First-principles data

CuSnAsSe (No. 160) by r2SCAN-L (remark: doubtful: it includes the strain energy of another functional's geometry) → formation enthalpy -0.2 eV/atom
Mg2HgPb (Fm-3m) by HSE06 → formation enthalpy -0.2 eV/atom
BaSrCaS₃ (No. 12) by WC (remark: doubtful: it includes the strain energy of another functional's geometry) → formation enthalpy -2.2 eV/atom
Sb₃AsS₂Se₄ (No. 8) by PET-OMat-S+D3(BJ) (machine-learned potential) → formation enthalpy -0.3 eV/atom
ordered WGe₀.₅Si₁.₅ (No. 99) by r2SCAN+SOC → formation enthalpy -0.2 eV/atom
Rb₂Ag₂SeTe (No. 187) by HSE06 → formation enthalpy -0.8 eV/atom
Hg₂SnGeP₄ (No. 82) by OFR2 → formation enthalpy 0.0 eV/atom
MgPt2In (P4/mmm) by PET-MAD-S 1.6 (machine-learned potential) → formation enthalpy -0.7 eV/atom
ordered Rb₀.₅K₀.₅Se₃ (No. 12) by PBEsol → formation enthalpy -0.3 eV/atom
OsGaIn (No. 107) by WC (remark: doubtful: it includes the strain energy of another functional's geometry) → formation enthalpy 0.2 eV/atom
CaGa₄O₇ (No. 15) by PBEsol → formation enthalpy -2.1 eV/atom
Ag₂TiSeTe₂ (No. 36) by r2SCAN → formation enthalpy -0.5 eV/atom
LaTaNbPt₂ (No. 119) by HSE06 → formation enthalpy -0.5 eV/atom
MgScRhSn (No. 216) by PBEsol → formation enthalpy -0.5 eV/atom
Ti₂Cu₃Ag (No. 187) by optB88-vdW → formation enthalpy 0.0 eV/atom
K₂Ca₂SbAs (No. 99) by PBEsol → formation enthalpy -0.8 eV/atom
In₆Sb₂Se₃S (No. 38) by PET-OMAD-S (machine-learned potential) → formation enthalpy -0.3 eV/atom
Ga₄Bi₂AsSb (No. 156) by AM05 (remark: doubtful: it includes the strain energy of another functional's geometry) → formation enthalpy 0.0 eV/atom
NiPdZn₂As₂ (No. 115) by BEEF-vdW → formation enthalpy -0.2 eV/atom
AlInSiS (No. 9) by MS2 (remark: doubtful: it includes the strain energy of another functional's geometry) → formation enthalpy -0.3 eV/atom
WVN (No. 12) by r2SCAN → formation enthalpy -0.5 eV/atom
W3VCN (Imm2) by MS-PBEl → formation enthalpy -0.1 eV/atom
CoNi₂Al (No. 166) by PBEsol → formation enthalpy -0.1 eV/atom
Ru₄Ni₂AlIn₅ (No. 139) by PBEsol → formation enthalpy -0.1 eV/atom
InSiTe₂S (No. 5) by r2SCAN+D3(BJ) → formation enthalpy -0.5 eV/atom
Hg₃Se₂Te (No. 5) by r2SCAN → formation enthalpy -0.2 eV/atom
Au₂InPd₂Sb (No. 115) by HSE06 → formation enthalpy -0.3 eV/atom
Li₄Ba₂Ca₂Sb₃As (No. 8) by r2SCAN → formation enthalpy -1.1 eV/atom
K3P (P6/mmm) by r2SCAN+D3(BJ) (remark: doubtful: it includes the strain energy of another functional's geometry) → formation enthalpy -0.3 eV/atom
Mg3Ir2RhIn3 (P-62m) by MS-PBEl → formation enthalpy -0.3 eV/atom
Nb2VMoC4 (R3m) by HSE06 → formation enthalpy -0.4 eV/atom
2H-vanadium ditelluride by rVV10 → formation enthalpy -0.2 eV/atom